Relaxed structures from a DFT study of these cases:
- WF6 adsorbed on a full inhibitor layer of acetylacetone (enol) (bound by Hacac → C5H7O2* + ½ H2; 2.7 per nm²) on bare W(110)
- the reaction WF6 → WF5* + F* at a full inhibitor layer of acetylacetone (enol) (bound by Hacac → C5H7O2* + ½ H2; 2.7 per nm²) on bare W(110)
- the reaction [C5H7O2]* + WF6 → F* + [C5H7O2]WF5* at a full inhibitor layer of acetylacetone (enol) (bound by Hacac → C5H7O2* + ½ H2; 2.7 per nm²) on bare W(110)
- WF6 adsorbed on a full inhibitor layer of acetylacetone (enol) (bound by Hacac → C5H7O2* + ½ H2; 2.7 per nm²), less one molecule per cell, on bare W(110)
- the reaction WF6 → WF5* + F* at a full inhibitor layer of acetylacetone (enol) (bound by Hacac → C5H7O2* + ½ H2; 2.7 per nm²), less one molecule per cell, on bare W(110)

They can include metastable forms and reference structures, such as a clean host or a free molecule. Learned potentials proposed many of the starting structures, and made any amorphous part.

A slab (C20F6H28O8W85), relaxed in r2SCAN+rVV10 with the first 42 atoms held:
147
Lattice="12.9382 0 0 -5.9863 11.47 0 0 0 27.5" pbc="T T F"
W 3.862 0.273 6
W 11.586 0.819 6
W 6.373 1.365 6
W 1.159 1.912 6
W 8.883 2.458 6
W 3.669 3.004 6
W -1.545 3.55 6
W 6.179 4.096 6
W 0.965 4.643 6
W 8.69 5.189 6
W 3.476 5.735 6
W -1.738 6.281 6
W 5.986 6.827 6
W 0.772 7.374 6
W 8.497 7.92 6
W 3.283 8.466 6
W -1.931 9.012 6
W 5.793 9.558 6
W 0.579 10.104 6
W -4.635 10.651 6
W 3.09 11.197 6
W 0 0 8.235
W 7.724 0.546 8.235
W 2.51 1.092 8.235
W 10.235 1.639 8.235
W 5.021 2.185 8.235
W -0.193 2.731 8.235
W 7.531 3.277 8.235
W 2.317 3.823 8.235
W 10.042 4.37 8.235
W 4.828 4.916 8.235
W -0.386 5.462 8.235
W 7.338 6.008 8.235
W 2.124 6.554 8.235
W -3.09 7.101 8.235
W 4.635 7.647 8.235
W -0.579 8.193 8.235
W 7.145 8.739 8.235
W 1.931 9.285 8.235
W -3.283 9.832 8.235
W 4.441 10.378 8.235
W -0.772 10.924 8.235
W 8.669 5.189 10.447
W 0.754 7.374 10.431
W -1.921 8.996 10.448
W 5.782 9.562 10.439
W 3.84 0.276 10.466
W 11.6 0.825 10.451
W 6.366 1.345 10.518
W 1.152 1.893 10.501
W 8.86 2.456 10.464
W 3.655 3.007 10.467
W -1.542 3.528 10.497
W 6.163 4.064 10.493
W 0.946 4.641 10.463
W 3.476 5.714 10.51
W -1.752 6.256 10.462
W 5.98 6.818 10.468
W 8.516 7.921 10.49
W 3.268 8.442 10.46
W 0.598 10.115 10.485
W -4.637 10.63 10.517
W 3.101 11.187 10.451
W 4.439 10.302 12.533
W 2.509 1.037 12.617
W 7.558 3.257 12.631
W -0.385 5.47 12.618
W 7.356 5.963 12.6
W 2.057 6.566 12.646
W -0.571 8.147 12.563
W 7.048 8.688 12.646
W 7.861 0.513 12.707
W 10.207 1.6 12.657
W -0.135 2.772 12.732
W 2.267 3.787 12.713
W 9.979 4.359 12.679
W 4.913 4.952 12.72
W -3.089 7.089 12.675
W 4.669 7.622 12.675
W 1.894 9.275 12.677
W -3.165 9.788 12.731
W -0.82 10.885 12.651
W 4.97 2.104 12.812
W 6.899 11.381 12.835
O 11.978 1.485 14.135
O 4.111 3.72 14.148
O 7.489 1.9 14.239
O -3.66 11.161 14.25
O -0.653 4.19 14.264
O 4.508 6.384 14.326
O -3.551 8.41 14.299
O 1.477 10.646 14.305
C 2.344 5.298 14.623
C 3.129 6.544 14.637
C 8.009 8.404 14.649
C 10.684 1.623 14.738
C 6.141 1.892 14.7
C -2.018 4.266 14.695
C 0.098 10.701 14.659
C 5.5 0.566 14.752
C 10.218 2.992 14.756
C 2.831 3.917 14.768
C 7.404 9.7 14.83
C -4.986 11.048 14.775
H 7.862 6.307 15.148
H 1.405 5.396 15.164
H 4.584 0.559 15.339
H 9.26 3.064 15.264
H -0.027 8.675 15.359
H 6.486 9.646 15.403
H 4.626 11.099 15.497
H -1.807 6.206 15.591
C 7.625 7.292 15.584
H 3.354 8.456 15.6
H 6.28 3.791 15.709
C -0.286 9.685 15.698
C 10.326 0.641 15.8
H 0.845 1.471 15.78
H 6.555 7.318 15.794
C 2.944 7.465 15.81
H 9.243 0.645 15.929
C 6.067 2.743 15.94
C -2.162 5.206 15.858
H -1.36 9.713 15.881
C 0.827 0.41 16.01
H 2.927 2.179 16.016
H 1.884 7.573 16.043
C 2.658 3.234 16.078
H 9.731 5.283 16.155
H 5.094 2.684 16.414
H 1.614 3.306 16.382
H 12.82 0.179 16.496
H 8.175 7.375 16.528
H 0.245 9.878 16.639
H 1.625 0.174 16.722
H 6.814 2.381 16.656
H -1.586 4.843 16.718
H 3.458 7.063 16.692
H 10.794 0.867 16.764
H 3.264 3.718 16.852
F 5.185 9.311 17.146
F 7.655 9.378 18.024
F 6.088 7.368 18.65
W 5.985 9.215 18.844
F 5.879 11.072 18.942
F 4.303 9.058 19.608
F 6.789 9.131 20.507

A slab (C20F6H28O8W85), relaxed in r2SCAN+rVV10 with the first 42 atoms held:
147
Lattice="12.9382 0 0 -5.9863 11.47 0 0 0 27.5" pbc="T T F"
W 3.862 0.273 6
W 11.586 0.819 6
W 6.373 1.365 6
W 1.159 1.912 6
W 8.883 2.458 6
W 3.669 3.004 6
W -1.545 3.55 6
W 6.179 4.096 6
W 0.965 4.643 6
W 8.69 5.189 6
W 3.476 5.735 6
W -1.738 6.281 6
W 5.986 6.827 6
W 0.772 7.374 6
W 8.497 7.92 6
W 3.283 8.466 6
W -1.931 9.012 6
W 5.793 9.558 6
W 0.579 10.104 6
W -4.635 10.651 6
W 3.09 11.197 6
W 0 0 8.235
W 7.724 0.546 8.235
W 2.51 1.092 8.235
W 10.235 1.639 8.235
W 5.021 2.185 8.235
W -0.193 2.731 8.235
W 7.531 3.277 8.235
W 2.317 3.823 8.235
W 10.042 4.37 8.235
W 4.828 4.916 8.235
W -0.386 5.462 8.235
W 7.338 6.008 8.235
W 2.124 6.554 8.235
W -3.09 7.101 8.235
W 4.635 7.647 8.235
W -0.579 8.193 8.235
W 7.145 8.739 8.235
W 1.931 9.285 8.235
W -3.283 9.832 8.235
W 4.441 10.378 8.235
W -0.772 10.924 8.235
W 8.669 5.189 10.447
W 0.754 7.374 10.431
W -1.921 8.996 10.448
W 5.781 9.562 10.439
W 3.84 0.276 10.466
W 11.599 0.826 10.451
W 6.366 1.345 10.518
W 1.152 1.893 10.501
W 8.86 2.456 10.464
W 3.655 3.007 10.467
W -1.542 3.528 10.497
W 6.163 4.064 10.493
W 0.946 4.641 10.463
W 3.476 5.713 10.51
W -1.751 6.256 10.462
W 5.98 6.818 10.468
W 8.516 7.921 10.49
W 3.268 8.442 10.46
W 0.598 10.115 10.484
W -4.637 10.63 10.518
W 3.101 11.187 10.451
W 4.437 10.302 12.532
W 2.511 1.037 12.618
W 7.557 3.257 12.631
W -0.385 5.469 12.618
W 7.357 5.963 12.6
W 2.057 6.566 12.646
W -0.571 8.147 12.563
W 7.047 8.689 12.647
W 7.861 0.513 12.707
W 10.206 1.601 12.658
W -0.135 2.771 12.733
W 2.267 3.787 12.714
W 9.979 4.359 12.679
W 4.913 4.953 12.72
W -3.089 7.088 12.676
W 4.669 7.622 12.674
W 1.894 9.276 12.677
W -3.164 9.788 12.73
W -0.819 10.885 12.651
W 4.97 2.105 12.813
W 6.899 11.381 12.835
O 11.976 1.485 14.135
O 4.111 3.721 14.148
O 7.489 1.901 14.239
O -0.653 4.19 14.265
O 4.506 6.385 14.325
O -3.552 8.413 14.298
O 1.477 10.646 14.305
O -3.657 11.162 14.251
C 2.343 5.298 14.624
C 3.127 6.544 14.637
C 8.007 8.406 14.646
C 10.683 1.624 14.738
C 6.141 1.893 14.701
C -2.018 4.267 14.695
C 0.098 10.701 14.659
C 5.501 0.567 14.754
C 10.217 2.993 14.756
C 2.831 3.917 14.769
C 7.401 9.705 14.823
C -4.984 11.052 14.774
H 1.404 5.396 15.165
H 7.863 6.313 15.157
H 4.585 0.56 15.341
H 9.259 3.065 15.264
H -0.027 8.675 15.357
H 6.484 9.652 15.397
H 4.622 11.099 15.496
H -1.804 6.206 15.591
C 7.624 7.299 15.588
H 3.352 8.456 15.599
H 6.277 3.793 15.709
C -0.287 9.685 15.697
C 10.324 0.641 15.8
H 0.848 1.474 15.781
H 6.555 7.325 15.797
C 2.942 7.466 15.81
H 9.241 0.647 15.931
C 6.067 2.744 15.94
C -2.161 5.207 15.858
H -1.362 9.712 15.878
C 0.828 0.412 16.01
H 2.929 2.181 16.019
H 1.883 7.573 16.043
C 2.66 3.235 16.08
H 9.731 5.286 16.155
H 5.095 2.684 16.416
H 1.616 3.307 16.386
H 12.821 0.181 16.494
H 8.174 7.389 16.532
H 0.242 9.876 16.639
H 1.626 0.175 16.722
H 6.817 2.385 16.655
H -1.586 4.843 16.718
H 3.457 7.065 16.691
H 10.795 0.866 16.764
H 3.267 3.721 16.851
F 5.183 9.312 17.136
F 7.645 9.382 18.038
F 6.082 7.36 18.631
W 5.968 9.205 18.84
F 5.853 11.06 18.955
F 4.28 9.032 19.586
F 6.756 9.11 20.511

A slab (C20F6H28O8W85, net moment 0.5 μB), relaxed in r2SCAN+rVV10 with the first 42 atoms held:
147
Lattice="12.9382 0 0 -5.9863 11.47 0 0 0 27.5" pbc="T T F"
W 3.862 0.273 6
W 11.586 0.819 6
W 6.373 1.365 6
W 1.159 1.912 6
W 8.883 2.458 6
W 3.669 3.004 6
W -1.545 3.55 6
W 6.179 4.096 6
W 0.965 4.643 6
W 8.69 5.189 6
W 3.476 5.735 6
W -1.738 6.281 6
W 5.986 6.827 6
W 0.772 7.374 6
W 8.497 7.92 6
W 3.283 8.466 6
W -1.931 9.012 6
W 5.793 9.558 6
W 0.579 10.104 6
W -4.635 10.651 6
W 3.09 11.197 6
W 0 0 8.235
W 7.724 0.546 8.235
W 2.51 1.092 8.235
W 10.235 1.639 8.235
W 5.021 2.185 8.235
W -0.193 2.731 8.235
W 7.531 3.277 8.235
W 2.317 3.823 8.235
W 10.042 4.37 8.235
W 4.828 4.916 8.235
W -0.386 5.462 8.235
W 7.338 6.008 8.235
W 2.124 6.554 8.235
W -3.09 7.101 8.235
W 4.635 7.647 8.235
W -0.579 8.193 8.235
W 7.145 8.739 8.235
W 1.931 9.285 8.235
W -3.283 9.832 8.235
W 4.441 10.378 8.235
W -0.772 10.924 8.235
W 8.669 5.189 10.447
W 0.754 7.374 10.431
W -1.921 8.996 10.448
W 5.782 9.562 10.439
W 3.84 0.276 10.466
W 11.599 0.825 10.451
W 6.366 1.345 10.518
W 1.152 1.893 10.5
W 8.861 2.456 10.464
W 3.655 3.007 10.467
W -1.542 3.528 10.497
W 6.163 4.064 10.493
W 0.946 4.641 10.463
W 3.476 5.714 10.511
W -1.752 6.256 10.462
W 5.98 6.818 10.468
W 8.516 7.92 10.49
W 3.268 8.442 10.46
W 0.598 10.115 10.485
W -4.637 10.63 10.518
W 3.101 11.187 10.451
W 4.438 10.303 12.533
W 2.509 1.037 12.617
W 7.558 3.257 12.631
W -0.385 5.47 12.618
W 7.356 5.963 12.601
W 2.056 6.566 12.646
W -0.571 8.147 12.563
W 7.047 8.688 12.646
W 7.861 0.513 12.707
W 10.207 1.601 12.658
W -0.135 2.772 12.733
W 2.268 3.788 12.713
W 9.979 4.358 12.679
W 4.914 4.953 12.72
W -3.089 7.088 12.676
W 4.669 7.622 12.675
W 1.894 9.275 12.677
W -3.165 9.788 12.73
W -0.82 10.885 12.651
W 4.97 2.104 12.813
W 6.899 11.381 12.835
O 11.977 1.484 14.134
O 4.11 3.72 14.147
O 7.488 1.9 14.238
O -3.662 11.162 14.248
O -0.654 4.19 14.264
O 4.507 6.384 14.325
O -3.553 8.412 14.297
O 1.476 10.646 14.304
C 2.343 5.298 14.623
C 3.128 6.544 14.638
C 8.007 8.406 14.649
C 10.684 1.623 14.739
C 6.14 1.893 14.701
C -2.019 4.266 14.695
C 0.098 10.701 14.659
C 5.5 0.567 14.753
C 10.217 2.991 14.756
C 2.831 3.917 14.768
C 7.402 9.701 14.829
C -4.986 11.049 14.777
H 7.86 6.309 15.148
H 1.404 5.396 15.164
H 4.584 0.559 15.339
H 9.26 3.063 15.265
H -0.027 8.675 15.359
H 6.484 9.647 15.404
H 4.625 11.097 15.498
H -1.807 6.205 15.592
C 7.624 7.294 15.585
H 3.355 8.456 15.6
H 6.279 3.791 15.71
C -0.286 9.685 15.698
C 10.326 0.64 15.8
H 0.846 1.473 15.779
H 6.556 7.322 15.798
C 2.944 7.466 15.81
H 9.242 0.644 15.93
C 6.067 2.743 15.94
C -2.162 5.205 15.859
H -1.36 9.713 15.882
C 0.827 0.412 16.01
H 2.928 2.181 16.018
H 1.884 7.573 16.043
C 2.659 3.235 16.079
H 9.73 5.282 16.156
H 5.094 2.684 16.415
H 1.615 3.307 16.385
H 12.821 0.181 16.496
H 8.176 7.377 16.528
H 0.246 9.877 16.639
H 1.624 0.177 16.723
H 6.815 2.382 16.656
H -1.587 4.841 16.718
H 3.458 7.065 16.691
H 10.794 0.865 16.764
H 3.266 3.721 16.852
F 5.174 9.31 17.107
F 7.647 9.388 18.005
F 6.056 7.352 18.633
W 5.976 9.202 18.82
F 5.902 11.063 18.907
F 4.293 9.009 19.57
F 6.786 9.115 20.492

A slab (C20F6H28O8W85), relaxed in r2SCAN+rVV10 with the first 42 atoms held:
147
Lattice="12.9382 0 0 -5.9863 11.47 0 0 0 27.5" pbc="T T F"
W 3.862 0.273 6
W 11.586 0.819 6
W 6.373 1.365 6
W 1.159 1.912 6
W 8.883 2.458 6
W 3.669 3.004 6
W -1.545 3.55 6
W 6.179 4.096 6
W 0.965 4.643 6
W 8.69 5.189 6
W 3.476 5.735 6
W -1.738 6.281 6
W 5.986 6.827 6
W 0.772 7.374 6
W 8.497 7.92 6
W 3.283 8.466 6
W -1.931 9.012 6
W 5.793 9.558 6
W 0.579 10.104 6
W -4.635 10.651 6
W 3.09 11.197 6
W 0 0 8.235
W 7.724 0.546 8.235
W 2.51 1.092 8.235
W 10.235 1.639 8.235
W 5.021 2.185 8.235
W -0.193 2.731 8.235
W 7.531 3.277 8.235
W 2.317 3.823 8.235
W 10.042 4.37 8.235
W 4.828 4.916 8.235
W -0.386 5.462 8.235
W 7.338 6.008 8.235
W 2.124 6.554 8.235
W -3.09 7.101 8.235
W 4.635 7.647 8.235
W -0.579 8.193 8.235
W 7.145 8.739 8.235
W 1.931 9.285 8.235
W -3.283 9.832 8.235
W 4.441 10.378 8.235
W -0.772 10.924 8.235
W 0.962 4.62 10.417
W 8.679 5.207 10.444
W 0.752 7.369 10.438
W 3.836 0.279 10.469
W 11.585 0.818 10.476
W 6.372 1.353 10.474
W 1.148 1.907 10.476
W 8.888 2.484 10.469
W 3.652 3.002 10.477
W -1.557 3.533 10.477
W 6.173 4.072 10.455
W 3.473 5.712 10.475
W -1.751 6.258 10.486
W 5.99 6.838 10.455
W 8.504 7.954 10.476
W 3.273 8.468 10.496
W -1.929 8.991 10.474
W 5.763 9.558 10.47
W 0.586 10.096 10.466
W -4.647 10.642 10.52
W 3.1 11.205 10.501
W -0.365 5.398 12.538
W 7.715 0.641 12.634
W 7.569 3.294 12.623
W 7.37 5.972 12.557
W 2.171 6.575 12.612
W -0.536 8.097 12.622
W 2.5 1.032 12.692
W 10.216 1.633 12.7
W 5.001 2.134 12.735
W -0.212 2.768 12.712
W 2.228 3.8 12.709
W 4.9 4.924 12.671
W 4.704 7.49 12.696
W 7.108 8.74 12.726
W 1.817 9.212 12.667
W -3.164 9.787 12.694
W 4.454 10.437 12.713
W -0.791 10.86 12.658
W -5.977 11.467 12.737
W 10.025 4.39 12.751
W -3.162 7.082 12.805
O 0.987 10.766 14.012
O 4.065 3.677 14.055
O -0.834 6.558 14.171
F 5.425 8.665 14.182
O 7.513 1.977 14.271
O -3.522 8.585 14.337
F 3.174 9.683 14.329
O -3.288 11.233 14.293
O 4.662 6.207 14.368
C 2.379 5.336 14.512
C 3.315 6.491 14.64
C 7.535 10.091 14.63
C 6.203 2.074 14.73
C 2.814 3.93 14.743
C -2.144 6.152 14.685
C 8.057 8.706 14.687
C -0.218 10.955 14.734
C -4.627 11.341 14.719
C 5.4 0.885 14.828
F 9.917 2.03 14.797
O -0.338 3.25 14.794
C -2.307 4.622 14.825
W 10.235 0.088 15.076
H 1.468 5.513 15.087
H 6.655 10.152 15.252
H 4.49 1.015 15.405
C -1.255 3.808 15.447
H 6.368 4.092 15.487
H 9.737 4.517 15.451
H -0.205 8.986 15.549
H 7.855 6.792 15.63
C 6.15 3.082 15.847
C 7.622 7.841 15.836
F 8.559 0.136 15.929
F 11.708 0.881 15.896
C 3.149 7.3 15.898
H 3.825 8.149 15.929
C -0.427 10.008 15.865
H 1.062 1.611 15.985
H 2.124 7.667 15.981
H -2.312 7.899 15.982
H 6.549 7.931 15.987
C 1.336 0.566 16.065
C -2.256 6.818 16.05
C 2.772 3.463 16.156
H -1.47 10.049 16.181
F 4.828 10.114 16.159
H 3.111 2.437 16.262
H 5.193 3.088 16.354
H 2.341 0.481 16.488
H 1.746 3.525 16.519
H 6.922 2.793 16.569
H -3.123 6.453 16.596
H -1.356 6.557 16.62
H 0.641 0.084 16.747
H 0.22 10.267 16.711
H 3.391 4.11 16.787
H 3.358 6.657 16.762
H 8.13 8.141 16.76
C -1.287 3.579 16.922
H -0.481 2.926 17.246
H 10.695 3.113 17.174
H -1.255 4.533 17.454

A slab (C20F6H28O8W85), relaxed in r2SCAN+rVV10 with the first 42 atoms held:
147
Lattice="12.9382 0 0 -5.9863 11.47 0 0 0 27.5" pbc="T T F"
W 3.862 0.273 6
W 11.586 0.819 6
W 6.373 1.365 6
W 1.159 1.912 6
W 8.883 2.458 6
W 3.669 3.004 6
W -1.545 3.55 6
W 6.179 4.096 6
W 0.965 4.643 6
W 8.69 5.189 6
W 3.476 5.735 6
W -1.738 6.281 6
W 5.986 6.827 6
W 0.772 7.374 6
W 8.497 7.92 6
W 3.283 8.466 6
W -1.931 9.012 6
W 5.793 9.558 6
W 0.579 10.104 6
W -4.635 10.651 6
W 3.09 11.197 6
W 0 0 8.235
W 7.724 0.546 8.235
W 2.51 1.092 8.235
W 10.235 1.639 8.235
W 5.021 2.185 8.235
W -0.193 2.731 8.235
W 7.531 3.277 8.235
W 2.317 3.823 8.235
W 10.042 4.37 8.235
W 4.828 4.916 8.235
W -0.386 5.462 8.235
W 7.338 6.008 8.235
W 2.124 6.554 8.235
W -3.09 7.101 8.235
W 4.635 7.647 8.235
W -0.579 8.193 8.235
W 7.145 8.739 8.235
W 1.931 9.285 8.235
W -3.283 9.832 8.235
W 4.441 10.378 8.235
W -0.772 10.924 8.235
W 8.884 2.463 10.45
W 0.94 4.63 10.447
W 8.686 5.215 10.449
W 0.757 7.366 10.438
W 3.836 0.289 10.461
W 11.582 0.808 10.47
W 6.373 1.356 10.476
W 1.148 1.906 10.467
W 3.647 3.006 10.478
W -1.545 3.533 10.462
W 6.174 4.073 10.455
W 3.466 5.714 10.488
W -1.737 6.277 10.507
W 5.994 6.832 10.472
W 8.514 7.952 10.487
W 3.278 8.46 10.496
W -1.936 9.002 10.466
W 5.77 9.548 10.478
W 0.595 10.11 10.454
W -4.651 10.638 10.516
W 3.102 11.193 10.497
W 7.723 0.625 12.63
W 7.584 3.28 12.633
W 10.029 4.325 12.574
W 7.382 5.96 12.563
W 2.136 6.568 12.61
W -0.541 8.186 12.565
W 2.494 1.038 12.672
W 10.223 1.599 12.7
W 5.009 2.151 12.74
W -0.203 2.723 12.682
W 2.209 3.793 12.709
W 4.898 4.923 12.673
W -0.457 5.439 12.678
W 4.711 7.494 12.728
W 1.832 9.219 12.661
W -3.166 9.817 12.687
W 4.461 10.428 12.707
W -0.793 10.899 12.66
W 6.97 11.429 12.744
W 7.114 8.724 12.766
W -3.143 7.099 12.896
O 1.02 10.755 14.028
O 4.064 3.675 14.057
O -1.028 6.886 14.116
O 7.528 1.96 14.265
F 5.513 8.546 14.262
F 3.225 9.67 14.328
O -3.284 11.264 14.293
O 4.617 6.189 14.373
O -3.432 8.634 14.377
C -1.885 4.782 14.544
C 2.347 5.313 14.517
H 10.075 4.173 14.58
C 3.271 6.484 14.633
C 7.567 10.075 14.642
C 6.21 2.068 14.711
C 2.813 3.915 14.743
C 8.138 8.707 14.708
C -0.196 10.938 14.728
C -4.622 11.342 14.726
C 5.403 0.868 14.79
F 9.961 2.024 14.801
O -0.299 3.046 14.764
C -2.2 6.228 14.784
W 10.271 0.073 15.097
H 1.45 5.47 15.118
C -0.961 3.957 15.336
H 6.694 10.112 15.276
H 4.491 0.992 15.363
H 6.385 4.063 15.519
H -0.203 8.975 15.557
H 8.003 6.813 15.706
F 8.59 0.124 15.93
C 6.164 3.046 15.855
C 3.104 7.287 15.897
C 7.723 7.854 15.877
H 3.79 8.127 15.938
C -0.43 9.999 15.861
F 11.685 0.882 15.997
H 1.058 1.596 16.009
H 2.083 7.667 15.974
H 6.646 7.906 16.014
C 1.335 0.552 16.079
H 3.146 2.413 16.24
C 2.793 3.436 16.152
C -2.273 6.751 16.192
H -2.537 7.803 16.211
H -1.481 10.04 16.151
F 4.86 10.087 16.16
H 5.208 3.043 16.362
H 2.34 0.463 16.502
H 1.776 3.476 16.535
H 6.936 2.736 16.568
H -1.305 6.637 16.69
H 0.197 10.267 16.719
H 0.64 0.061 16.753
C -0.811 4.056 16.819
H 3.417 4.084 16.779
H -3.018 6.192 16.761
H 3.299 6.637 16.759
H 8.203 8.205 16.798
H -0.104 4.845 17.097
H -0.436 3.104 17.192
H -1.76 4.292 17.297

A slab (C20F6H28O8W85), relaxed in r2SCAN+rVV10 with the first 42 atoms held:
147
Lattice="12.9382 0 0 -5.9863 11.47 0 0 0 27.5" pbc="T T F"
W 3.862 0.273 6
W 11.586 0.819 6
W 6.373 1.365 6
W 1.159 1.912 6
W 8.883 2.458 6
W 3.669 3.004 6
W -1.545 3.55 6
W 6.179 4.096 6
W 0.965 4.643 6
W 8.69 5.189 6
W 3.476 5.735 6
W -1.738 6.281 6
W 5.986 6.827 6
W 0.772 7.374 6
W 8.497 7.92 6
W 3.283 8.466 6
W -1.931 9.012 6
W 5.793 9.558 6
W 0.579 10.104 6
W -4.635 10.651 6
W 3.09 11.197 6
W 0 0 8.235
W 7.724 0.546 8.235
W 2.51 1.092 8.235
W 10.235 1.639 8.235
W 5.021 2.185 8.235
W -0.193 2.731 8.235
W 7.531 3.277 8.235
W 2.317 3.823 8.235
W 10.042 4.37 8.235
W 4.828 4.916 8.235
W -0.386 5.462 8.235
W 7.338 6.008 8.235
W 2.124 6.554 8.235
W -3.09 7.101 8.235
W 4.635 7.647 8.235
W -0.579 8.193 8.235
W 7.145 8.739 8.235
W 1.931 9.285 8.235
W -3.283 9.832 8.235
W 4.441 10.378 8.235
W -0.772 10.924 8.235
W 11.598 0.836 10.432
W 8.667 5.199 10.437
W 0.754 7.38 10.436
W 3.846 0.285 10.461
W 6.366 1.346 10.517
W 1.161 1.903 10.489
W 8.857 2.461 10.455
W 3.658 2.998 10.476
W -1.545 3.535 10.486
W 6.163 4.065 10.491
W 0.948 4.639 10.47
W 3.481 5.708 10.508
W -1.752 6.278 10.482
W 5.989 6.84 10.481
W 8.501 7.923 10.475
W 3.269 8.438 10.461
W -1.918 8.999 10.462
W 5.79 9.561 10.457
W 0.591 10.1 10.49
W -4.645 10.63 10.494
W 3.105 11.182 10.45
W 4.428 10.278 12.539
W 2.523 1.011 12.649
W 10.209 1.6 12.631
W 7.556 3.267 12.626
W -0.354 5.432 12.614
W 7.391 5.992 12.579
W 2.054 6.551 12.631
W 4.686 7.639 12.646
W -3.284 9.829 12.625
W -0.803 10.9 12.65
W 7.871 0.511 12.691
W -0.15 2.764 12.711
W 2.293 3.749 12.734
W 9.994 4.374 12.667
W 4.92 4.96 12.718
W -3.092 7.086 12.653
W -0.604 8.187 12.656
W 1.881 9.263 12.67
W 6.905 11.428 12.731
W 4.978 2.106 12.828
W 7.138 8.715 12.821
O 11.941 1.472 14.103
O 7.51 1.906 14.218
O 4.125 3.734 14.151
O -0.596 4.162 14.277
O 4.433 6.386 14.285
F -1.916 7.728 14.302
O 1.559 10.666 14.293
O -3.563 11.073 14.324
C 2.304 5.273 14.596
C 3.06 6.535 14.625
C 5.542 0.551 14.741
C 10.643 1.632 14.703
C 6.168 1.887 14.699
C 10.214 3.023 14.686
C -1.96 4.262 14.685
C 7.103 10.205 14.73
C 0.185 10.699 14.653
C -4.885 11.299 14.73
C 2.853 3.918 14.8
C 7.406 8.762 15.014
H 1.362 5.339 15.137
H 9.263 3.131 15.2
H 6.182 10.496 15.227
H 4.641 0.511 15.35
H 5.354 8.301 15.382
H 0.227 8.711 15.44
H 1.132 1.851 15.453
H 4.379 11.138 15.542
H 3.155 8.454 15.617
H 6.303 3.776 15.723
H -1.574 6.091 15.729
O -4.326 8.653 15.75
C -0.129 9.704 15.723
C 10.264 0.72 15.822
C 1.006 0.839 15.832
H 6.441 6.98 15.781
C 2.869 7.42 15.825
C 6.321 8.063 15.814
C 6.119 2.722 15.948
C -2.099 5.152 15.884
H -1.197 9.649 15.877
H 9.206 0.88 16.034
H 9.789 5.383 16.074
H 1.822 7.415 16.127
C 2.814 3.39 16.195
H 0.048 0.776 16.341
H 3.124 2.349 16.251
H 5.168 2.634 16.461
H 1.786 0.621 16.564
H 6.901 2.369 16.631
H 1.804 3.471 16.595
H 10.835 0.908 16.738
H 3.471 7.053 16.665
H 0.351 9.991 16.667
H 3.474 3.995 16.827
H -1.687 4.657 16.772
H 6.328 8.398 16.854
F -2.067 7.871 17.2
F -2.74 10.359 17.19
W -3.676 8.763 17.462
F 8.432 7.152 17.893
F 7.75 9.809 17.852
F -3.349 8.928 19.287
